Calculations on a neutral O monovacancy (V_O) (site 1 of 2) in tetragonal barium zirconium oxide (space group P4/mmm) (biaxially strained by +1.5% in the (001) plane, supercell of 30 atoms, pure-element chemical potentials) with SevenNet-0 (machine-learned potential) yield a defect formation energy of 6.3 eV. With PBE, we obtain for Ge-site Nb (Nb_Ge) in orthorhombic ordered Ge0.25Si0.75O2 (space group Cmmm) (1-in-4 replacement) a lattice constant a of 6.050 Å, a lattice constant b of 6.142 Å, a lattice constant c of 5.555 Å, a mean distance from the doped site to its 6 nearest neighbours of 1.999 Å and a change in volume per atom of 1.790 %.